First-principles data

Mg7CdGe4O16 (C2221), middle pair by r²SCAN+SOC (remark: doubtful: it includes the strain energy of another functional's geometry) -> pair interaction energy (negative = attractive) -0.179 eV
Al9Ga2InP6Sb6 (P1), close pair by GGA-PBEsol (remark: doubtful: the reference from which the result counts may be unsound) -> pair interaction energy (negative = attractive) 0.018 eV
Ag4ClHg2S5Se2Sn2 (Cm), far pair by vdW-DF2 (remark: doubtful: it includes the strain energy of another functional's geometry) -> pair interaction energy (negative = attractive) -0.183 eV
Y9Cu2Pd22Au3 (P1), close pair by MACE-MPA-0 (machine-learned potential) -> pair interaction energy (negative = attractive) 0.154 eV
Al25P27Te2 (Cm), close pair by r²SCAN (remark: doubtful) -> pair interaction energy (negative = attractive) -0.954 eV
Mg5CrSi6O18 (Ima2), far pair by HSEsol (remark: doubtful: it includes the strain energy of another functional's geometry) -> pair interaction energy (negative = attractive) -0.022 eV
C9LaW8 (Cc), middle pair by BEEF-vdW (remark: doubtful: it includes the strain energy of another functional's geometry) -> pair interaction energy (negative = attractive) -0.913 eV
GaIn6P6Sn (R3), far pair by DFT-LDA (remark: doubtful: it includes the strain energy of another functional's geometry) -> pair interaction energy (negative = attractive) -0.334 eV
CIn5N5Sc (P1), far pair by r²SCAN (remark: doubtful) -> pair interaction energy (negative = attractive) -0.574 eV
Cu5SbAs2Se8 (P1), middle pair by r²SCAN (remark: doubtful: the reference from which the result counts may be unsound) -> pair interaction energy (negative = attractive) -0.837 eV
As5In7SbSn (P1), far pair by SevenNet-0 (machine-learned potential) -> pair interaction energy (negative = attractive) -0.009 eV
HfZr7S4 (P-3m1), middle pair by r²SCAN-L (remark: doubtful: it includes the strain energy of another functional's geometry) -> pair interaction energy (negative = attractive) -0.005 eV
ClHf2Pd2Te7 (C2/m), close pair by MS-PBEl (remark: doubtful: it includes the strain energy of another functional's geometry) -> pair interaction energy (negative = attractive) -0.179 eV
C24Mo13Si2Ti13 (R3), close pair by GGA-PBEsol (remark: doubtful: the reference from which the result counts may be unsound) -> pair interaction energy (negative = attractive) -3.329 eV
Cd9SSe3Te5 (P31m), middle pair by DFT-LDA (remark: doubtful: it includes the strain energy of another functional's geometry) -> pair interaction energy (negative = attractive) -0.071 eV
Ti7BiGa4N4 (P-6m2), middle pair by PET-OMAD-S (machine-learned potential) -> pair interaction energy (negative = attractive) -0.381 eV
Be6Nb8V (P4/mbm), middle pair by HISS (remark: doubtful: it includes the strain energy of another functional's geometry) -> pair interaction energy (negative = attractive) -0.024 eV
K3Na3Pt3SbTe5 (Cm), middle pair by GGA-PBEsol -> pair interaction energy (negative = attractive) 0.018 eV
B15GeMg4 (P1), close pair by CHGNet 0.3.0 (machine-learned potential) -> pair interaction energy (negative = attractive) -0.652 eV
IRb4Sn2Te9 (Cm), close pair by GGA-PBEsol (remark: doubtful) -> pair interaction energy (negative = attractive) 0.204 eV
BiMg7Te8 (Cm), close pair by r²SCAN+D3(BJ)-ATM (remark: doubtful: the cell's symmetry or starting geometry may have kept it from a lower structure) -> pair interaction energy (negative = attractive) -1.494 eV
O5STa2Zn (P1), middle pair by r²SCAN+SOC (remark: doubtful: the reference from which the result counts may be unsound) -> pair interaction energy (negative = attractive) 0.160 eV
In7GaGeP7 (P1), close pair by HSE (remark: doubtful: it includes the strain energy of another functional's geometry) -> pair interaction energy (negative = attractive) -0.513 eV
As2In6P4SbSn (C2), middle pair by HSE (remark: doubtful: it includes the strain energy of another functional's geometry) -> pair interaction energy (negative = attractive) -0.011 eV